crystal; symmetry; case; functional; result
Cd3In2GeO8; Cm; -; LDA; "ρ 6.913 g/cm³; ⟨dNN⟩ 2.043 Å; lattice parameter along the a axis 18.05 Å; cell parameter along the b axis 3.277 Å; unit-cell parameter c 6.296 Å; cell angle beta (conventional cell) 97.92 °"
Ba1 Fe2 I2 P2; Immm; -0.5% uniaxial strain along [100]; PBEsol; "largest local magnetic moment (spin contribution) 1.207 Bohr magnetons; strain energy Es 0.100 meV atom⁻¹; uniaxial stress (+ tensile, − compressive) -0.299 GPa"